When an In atom (neighbours O at 2.10, 2.12, 2.20, 2.35, 2.37 and 2.39 Å; nearest metal Zn at 3.06 Å; 5.04 Å from the defect) at interstitial H (charge 0; as H on metal; nearest metals Zn at 1.7 Å, Zn at 1.8 Å, Ga at 2.9 Å, In at 3.0 Å and Zn at 3.1 Å) in amorphous multicomponent oxide with In, Ga and Zn cations in a mole ratio of 5:1:6 is calculated with r2SCAN (remark: a learned potential made the glass; the structure isn't a minimum in HSE06; this form is never the stable one in HSE06), the l = 0 component of the spin population in the atom's PAW augmentation sphere is -0.002 electrons, the spin-up minus spin-down p occupancy of the atom's PAW sphere is -0.001 electrons and the d contribution to the atomic spin moment inside the PAW sphere is 0.001 electrons. When Mg on the Al site neighboring an Al-site vacancy (Mg_Al–V_Al) in alpha-alumina (charge -1, spin 1/2, about C1 symmetry, nucleus: Mg with 5 O at 1.90 to 2.07 Å, part of the defect, 3.74 Å from the atom with the most spin) is calculated with PBEsol on HSE06 geometries (remark: the ground state is unsure), the e²qQ/h for ²⁵Mg is 9.64 MHz and the net spin within the atom's Voronoi cell is 0.000 electrons.